{"formula": "α-cristobalite SiO2(101) with 4.9 single silanols per nm²", "case": "band of the bend of OH bonded to Si (mixed with the motion of the slab's own bonds; Si-O stretch of OH bonded to Si; 2 modes per cell) at the reacting site before the step O-H* + Hf(MeCp)2Me(OMe) → O-Hf(MeCp)2(OMe)* + CH4, 1.6 nm² cell", "xc": "DFT-PBEsol", "remark": "not checked against measurements", "infrared intensity (per cell, field normal to the surface) [km/mol]": 11}
{"formula": "H-terminated Si(001)-(2×1)", "case": "band of the bend of SiH bonded to two Si (the higher in wavenumber of 2 such; one mode per cell) at the reacting site after the step H* + H* → H2(g) (with both atoms from the first of two neighbouring top atoms that aren't dimerised (SiH-H and SiH-H); each site atom also has an outer H), 2.4 nm² supercell", "xc": "rev-vdW-DF2", "remark": "not checked against measurements; the product may have lower forms", "infrared intensity (per cell, field normal to the surface) [km/mol]": 0.0}